First-principles data

Crystal, Symmetry, System, Functional, Remark, Electron affinity (EA) [eV], expt.
K4BeP2, R-3m, "(11-20) slab, thickness t = 8.3 Å", r2SCAN, -, 2.11, -
Pb3CdSeTe3, Amm2, "(010) slab, thickness t = 17.6 Å", PBEsol, -, 4.15, -
ordered In0.25Al0.75As0.5Sb0.5, P3m1, "(11-20) slab, thickness t = 8.5 Å", HSE03, -, 3.66, -
ordered KPbAs0.5Sb0.5, P3m1, "(11-20) slab, thickness t = 8.8 Å", HSE06, -, 2.33, -
KLi2Sb, Pmmn, "(010) slab, thickness t = 14.0 Å", r2SCAN+rVV10, -, 1.81, -
GaSb, R-3m, "(11-20) slab, thickness t = 8.7 Å", HSE06, -, 4.01, "GaSb (cubic, F-43m): electron affinity = 4.06 eV (300 K)"
scheelite-type YVO4, -, "(101) slab, thickness t = 9.1 Å", PBEsol, -, 3.48, -
ordered InSe0.75S0.25, -, two-dimensional (2D) nanosheet, vdW-DF-C09, doubtful, 4.45, -
Ge5Si, P21/m, "(010) slab, 6.0 Å layer with hydrogen surface passivation", HSE06, -, 2.88, -
Ag2SnSe3, Fdd2, "(010) slab, thickness t = 19.2 Å", LDA, -, 5.19, -
KCNSe, P21/c, "(010) slab, thickness t = 7.5 Å", PBEsol, -, 1.65, -
HMnCl3, -, two-dimensional (2D) nanosheet, LDA, -, 4.34, -
LaVO4, P4/nbm, "(100) surface, 8.6 Å film", PBEsol, -, 4.16, -
pyrite-type RuSe2, -, "(001) slab, thickness t = 9.0 Å", r2SCAN, -, 4.24, -
scheelite-type ScVO4, -, "(001) slab, thickness t = 13.2 Å", PBEsol, -, 5.34, -
Ca2ScSbO6, P21/c, "(010) surface, 8.5 Å film", LDA, -, 3.97, -
PbSn2Se2Te, P3m1, "(11-20) slab, thickness t = 8.6 Å", HSE06, -, 3.51, -
Cs2MnF2Cl4, I4/mmm, "(100) slab, thickness t = 10.3 Å", HSE06, -, 5.67, -
SrCu2Se2, P-3m1, "(11-20) surface, 8.2 Å film", PBEsol, -, 2.82, -
GaSiO3, P-31m, "(10-10) slab, thickness t = 8.1 Å", r2SCAN, -, 3.98, -
Sr2SnS3, C2/c, "(001) slab, thickness t = 11.9 Å", PBEsol, -, 1.78, -
Ag3PTe4, Pmn21, "(100) slab, thickness t = 13.0 Å", SOGGA, -, 3.84, -
CaYO2Cl, C2/m, "(010) slab, thickness t = 7.9 Å", PBEsol, -, 1.64, -
Ca2MnI6, P-31m, "two-dimensional (2D) nanosheet, layer number N = 1", rVV10, -, 4.20, -